DFT results

At the r2SCAN+U level, orthorhombic CsCoInF<sub>6</sub> (cesium cobalt indium fluoride) (Imma) shows a max. atomic-sphere spin moment m<sub>s</sub> of 2.62 μB, an average spin splitting in the highest 1 eV of occupied states of 0.003 eV, an avg. spin splitting (CBM to CBM + 1 eV) of 0.019 eV and an energy difference E<sub>non</sub>-AM − E<sub>AM</sub> between the most stable non-altermagnetic and altermagnetic orders of 0.2 meV per magnetic atom.

At the r2SCAN meta-GGA level, NdGeBO5 (P21/c) (remark: 4f levels left out) shows a calculated E<sub>g</sub> of 4.98 eV.

According to r2SCAN meta-GGA, orthorhombic CuSSe (Pmn2<sub>1</sub>) has a wavelength at the reflectance minimum of 600 nm and a reflectance R(λ<sub>dip</sub>) of 17 %.

At the r2SCAN meta-GGA level, tetragonal intermetallic TiFeNi<sub>2</sub> (P4/mmm) shows a calculated E<sub>g</sub> of 0.00 eV.

At the r2SCAN meta-GGA level, hexagonal HfOsSi (hafnium osmium silicide) (P-62m) shows an unscreened free-carrier plasma energy ħω_p of 4.33 eV, a smallest principal Drude plasma energy ħω_p of 2.53 eV, a lowest volume plasmon energy E<sub>p</sub> of 21.97 eV, a solar absorptivity of the opaque material of 47 %, a visible transmittance T<sub>vis</sub> at a film thickness of 10 nm of 28 % and a spectral extent of optical hyperbolicity of 0.20 eV.

At the r2SCAN meta-GGA level, orthorhombic intermetallic MoNi<sub>2</sub>Pd<sub>5</sub> (Pbam) shows a number of electrons in occupied 4d states per Mo atom of 5.0, an occupied Mo 4d band center relative to the Fermi level of -3.31 eV, a number of electrons in occupied 3d states per Ni atom of 8.8, an occupied Ni 3d band center relative to the Fermi level of -1.52 eV, a number of electrons in occupied 4d states per Pd atom of 9.3 and an occupied Pd 4d band center relative to the Fermi level of -3.23 eV.

According to r2SCAN meta-GGA, orthorhombic MgPt<sub>3</sub>O<sub>6</sub> (magnesium platinum oxide) (Cmmm) has an average atomic basin volume of magnesium from Bader analysis of 5.1 Å³, an average atomic basin volume of platinum from Bader analysis of 14.3 Å³ and an average atomic basin volume of oxygen from Bader analysis of 10.6 Å³.

According to r2SCAN meta-GGA, TiTa3Ge2C2 (P3m1) has a L* value of 76, an a* (CIELAB colour) of 0.00, a yellowness (b*) of 5 and a CIE 1976 a,b chroma of 5.